Simulation summary

The band of the antisymmetric N-C stretch of CH3 bonded to N (mixed with the rock of CH3 bonded to N; one mode per cell) at the reacting site before the step O-H* + (O)2Hf(C5H5)(NMe2)* → (O)3Hf(C5H5)* + HNMe2 (earlier: HfCp(NMe2)3 binds at O-H and loses NMe2 as HNMe2, then the grafted group loses NMe2 as HNMe2 to another O-H) on amorphous SiO2 with 4.1 OH per nm² (1.5 nm² cell) was studied in r²SCAN+rVV10 (remark: not checked against measurements; one small patch, and a learned potential made the glass), where its absolute IR intensity A per cell (E-field perpendicular to the surface) equals 1.3 km/mol.
Within PBEsol, the band of the O-H stretch of weakly hydrogen-bonded OH bonded to Al (one mode per cell) at the reacting site after the step O-H* + HfCl4 → O-HfCl3* + HCl on Al2O3 (amorphous, surface OH: 7.2 nm⁻²) (1.1 nm² supercell) (remark: not checked against measurements; one small patch, and a learned potential made the glass; other bonds also changed, which the equation doesn't show; the product may have lower forms; rough, from few k-points) is found to have an in-plane IR intensity per cell (x + y) of 590 km/mol.
The band of the symmetric B-H stretch of BH2 bonded to two Si (one mode per cell) at the reacting site after the step BH3(g) → BH2* + H* (at neighbouring atoms of two dimers in one row (bare Si and bare Si)) on otherwise H-passivated Si(001)-(2×1) surface (2.4 nm² supercell) was studied in PBEsol (remark: not checked against measurements; the product may have lower forms), where its absolute IR intensity A per cell (E-field perpendicular to the surface) equals 2.2 km/mol.
The band of the Si-N stretch of NH2 bonded to Si (mixed with the motion of the slab's own bonds; 2 modes per cell) at the reacting site after the step N-H* + Ru(EtCp)(dmpd) → N-Ru(EtCp)* + Hdmpd (dmpd = 2,4-dimethylpentadienyl) on β-Si3N4(0001) covered with NH2 (6.0 nm⁻²) and NH (6.0 nm⁻²) (1.5 nm² supercell) was studied in rev-vdW-DF2 (remark: not checked against measurements; the product may have lower forms), where its absolute IR intensity A per cell (E-field perpendicular to the surface) equals 15 km/mol.